Simulation summary

[r2SCAN with spin-orbit coupling] sulvanite Cu3NbTe4 (P-43m, no. 215): valley splitting of the valence edge in r2SCAN = 0.000 meV
[r2SCAN with spin-orbit coupling] Sn2SeS (Pmn2_1, no. 31): valley splitting of the valence edge in r2SCAN = 0.000 meV
[r2SCAN with spin-orbit coupling] CsRbCl2 (Fm-3m, no. 225): valley splitting of the valence edge in r2SCAN = 0.000 meV
[r2SCAN with spin-orbit coupling] vacancy-ordered double perovskite Rb2PtBr6 (Fm-3m): valley splitting of the valence edge in r2SCAN = 0.000 meV